DFT results

Formula & System & Theory & Remark & out-of-plane polarization at the film center normalized to the bulk value [%] \\
\hline
a shorted capacitor of tetragonal (P4mm) BaTiO3 (001) on SrO-ended SrRuO3(001) and under TiN(001) & 17 cation planes thick, ending in TiO2, cubic perovskite SrRuO3 and rock-salt TiN strained to fit the film, abrupt single-domain model, polarized away from the top interface & r²SCAN+rVV10 & not checked against measurements; the top electrode is strained by up to 6.1%; a band edge is near the Fermi level in r2SCAN+rVV10, so carriers may spill into the film & 100 \\
wurtzite-phase Al0.67Sc0.33N(0001) layer between two molybdenum (110) contacts held at the same potential & 8 cation planes thick, ordered alloy with zigzag chains of the rarer cation, bcc Mo strained to fit the film, abrupt single-domain model, with Pt in place of the metal of the electrode's first plane at its top interface, polarized away from the top interface & r²SCAN+rVV10 & not checked against measurements; an electrode reconstructed & 97 \\
tetragonal PbTiO3(001) thin film (space group P4mm) with platinum (001) top and bottom electrodes shorted together & 17-cation-plane film, TiO2-ended, fcc Pt epitaxially strained to the film, abrupt interfaces, one polar domain, outermost cation layer at the top interface 100 % Al, positive bound charge at the top interface & r²SCAN+rVV10 & not checked against measurements; carriers spilled into the film in r2SCAN+rVV10, so barriers and fields reflect a pinned band edge, not the interface & 86 \\
a shorted capacitor of tetragonal (P4mm) PbTiO3 (001) between Fe(001) electrodes & 17 cation planes thick, ending in TiO2, bcc Fe strained to fit the film, abrupt single-domain model & r²SCAN+rVV10 & not checked against measurements; carriers spilled into the film in r2SCAN+rVV10, so barriers and fields reflect a pinned band edge, not the interface & 91 \\
a shorted capacitor of polar (Pca21) Hf0.5Zr0.5O2 (111) between Ru(0001) electrodes & 6 cation planes thick, ordered alloy, hcp Ru strained to fit the film, abrupt single-domain model, polarization counted from cubic fluorite, with Nb in place of the metal of the electrode's first plane at its top interface, polarized toward the top interface & r²SCAN+rVV10 & not checked against measurements; the film became distorted at an interface & 82 \\
a shorted capacitor of polar (Pca21) Hf0.5Zr0.5O2 (001) between O-ended IrO2(100) electrodes & 8 cation planes thick, ordered alloy, rutile IrO2 strained to fit the film, abrupt single-domain model, polarization counted from cubic fluorite, with 1/2 O removed for each outermost cation at its top interface, polarized toward the top interface & r²SCAN+rVV10 & not checked against measurements; an electrode reconstructed; the film became distorted at an interface & 58 \\
MFM capacitor at V = 0 (film: Pca21 ZrO2 (001), both electrodes: Mo (110)) & 8 cation planes thick, bcc Mo strained to fit the film, abrupt single-domain model, polarization counted from cubic fluorite, with 1/2 O removed and 1/2 F added for each outermost cation at its top interface, polarized away from the top interface & r²SCAN+rVV10 & not checked against measurements & 99 \\
a shorted capacitor of polar (Pca21) Hf0.5Zr0.5O2 (001) between W(110) electrodes & 8 cation planes thick, ordered alloy, bcc W strained to fit the film, single domain, polarization counted from cubic fluorite, with Sn in place of all the outermost cations at its top interface, polarized away from the top interface & r²SCAN+rVV10 & not checked against measurements; an interface reacted & 94 \\
MFM capacitor at V = 0 (film: Pca21 HfO2 (001), both electrodes: Zr (0001)) & single-domain film of 8 cation planes, atomically sharp contacts to hcp zirconium strained to match it, polarization with respect to the cubic fluorite phase & r²SCAN+rVV10 & not checked against measurements; the electrode is strained by up to 7.1%; an electrode reconstructed & 104 \\
wurtzite-type Zn0.67Mg0.33O(0001) capacitor with Si-terminated CoSi2(111) electrodes at zero bias & 8 cation planes thick, ordered alloy with zigzag chains of the rarer cation, fluorite-type CoSi2 strained to fit the film, single domain & r²SCAN+rVV10 & not checked against measurements; an electrode reconstructed; an interface reacted; a band edge is near the Fermi level in r2SCAN+rVV10, so carriers may spill into the film & 101 \\
a shorted capacitor of polar (Pca21) ZrO2 (001) between Zr-ended ZrB2(0001) electrodes & 8 cation planes thick, AlB2-type ZrB2 strained to fit the film, abrupt single-domain model, polarization counted from cubic fluorite & r²SCAN+rVV10 & not checked against measurements; the film became distorted at an interface & 94 \\
a shorted capacitor of wurtzite Ga0.67Sc0.33N (0001) between Ti-ended TiC(111) electrodes & 8 cation planes thick, ordered alloy with zigzag chains of the rarer cation, rock-salt TiC strained to fit the film, single domain & r²SCAN+rVV10 & not checked against measurements; the electrode is strained by up to 6.3%; an interface reacted & 99 \\